Computed values

Q: What does r2SCAN+rVV10 on r2SCAN geometries give for an Ga atom inserted into amorphous Y₂O₃ (lowest-energy site per supercell, averaged over supercells) (remark: not checked against measurements; a learned potential made the glass)?
A: The (0/1+) defect level above the top of the valence band is 3.59 eV.

Task: estimate the DD-RSH-CAM result for Mn replacing Li (Mn_Li) in ferroelectric LN (remark: less sure for a partly filled d or f shell; the carriers may be the host's own; a charge may not be stable; a less sure level; this method missed its lab check).
Answer: (2-/0) defect level above the top of the valence band 5.55 eV and (2-/0) defect level below the bottom of the conduction band 0.64 eV

Q: What does DD-r2SCAN give for Mg on Zn's site next to a vacancy of O in wurtzite ZnO (P63mc) (net spin 1 μB at charge +1 and 0 μB at charge 0) (remark: one charge is never the lowest (negative U); the pair isn't bound at some charges)?
A: The (0/1+) defect level above the top of the valence band is 2.06 eV and the donor ionization energy (0/1+) is 1.29 eV.

Task: estimate the r2SCAN with HSE06 band edges result for a Ta interstitial defect (Taᵢ) in hafnon (hafnium orthosilicate) (remark: a lower state may be missing; spin-orbit coupling matters here, and is left out; less sure for a partly filled d or f shell; an unsure finite-size correction; the host's gap may be too narrow).
Answer: (5-/4-) defect level above the top of the valence band 6.53 eV and (5-/4-) defect level below the bottom of the conduction band 0.72 eV

Task: estimate the DD-r2SCAN result for Tc replacing Si (Tc_Si) in beta-silicon nitride (M_tot = 2 μ_B at q = -3, M_tot = 3 μ_B at q = -4, metastable state at q = -3) (remark: one charge is never the lowest (negative U); an unsure charge correction).
Answer: (4-/3-) defect level above the top of the valence band 4.08 eV and (4-/3-) defect level below the bottom of the conduction band 2.87 eV

Q: What does DFT-r2SCAN give for Re replacing Al (Re_Al) in aluminum nitride (N↑ − N↓ equivalent to 2 μB at q = +2 and 1 μB at q = +1) (remark: this method missed its lab check)?
A: The (1+/2+) defect level above the top of the valence band is 1.92 eV and the (1+/2+) defect level below the bottom of the conduction band is 2.98 eV.

Q: What does r2SCAN with HSE06 band edges give for Ge on Zr's site in ZrSiO4 (I41/amd) (remark: the host's gap may be too narrow)?
A: The (2-/0) defect level above the top of the valence band is 3.87 eV and the (2-/0) defect level below the bottom of the conduction band is 2.58 eV.

Task: estimate the HSEsol result for B replacing Si neighboring antisite O on the N sublattice (B_Si–O_N) in orthorhombic disilicon dinitride oxide (Cmc2₁, orthorhombic) (most stable configuration of each charge state) (remark: the pair may not be bound; not checked against measurements).
Answer: (2-/0) defect level above the top of the valence band 5.70 eV, pressure coefficient of the energy separation from the VBM up to the (0/-2) level 26 meV/GPa and d(E_C − E_T)/dp, 0/-2 level 33 meV/GPa

Q: What does DFT-HSE06 give for S on O's site next to Sn on Si's site in α-quartz SiO2 (P3221) (net spin 1 μB at charge +1 and 0 μB at charge 0)?
A: The (0/1+) defect level above the top of the valence band is 1.35 eV and the donor ionization energy (0/1+) is 6.47 eV.

Task: estimate the G0W0 from r2SCAN + r2SCAN relaxation energies result for As on O's site in rhombohedral YOF (R-3m) (remark: an unsure finite-size correction; the carriers may be the host's own; a charge may not be stable; the host's gap may be too narrow; not converged with the cell's size; not checked against measurements).
Answer: (5+/7+) defect level above the top of the valence band 1.15 eV

Task: estimate the HISS result for B on Ga's site next to Ca on Ga's site in wurtzite GaN (P63mc) (net spin 1 μB at charge 0 and 0 μB at charge -1) (remark: this method missed its lab check).
Answer: acceptor ionization energy (1-/0) 1.53 eV and (1-/0) defect level below the bottom of the conduction band 2.52 eV

Task: estimate the rev-vdW-DF2 result for an adatom of Al on free-standing monolayer SnO (remark: the same atoms are lower as another defect; such values missed their lab check).
Answer: acceptor ionization energy (1-/0) 2.35 eV, (1-/0) defect level below the bottom of the conduction band 0.69 eV and charge-state transition energy E(0/-1) on the absolute vacuum scale -3.23 eV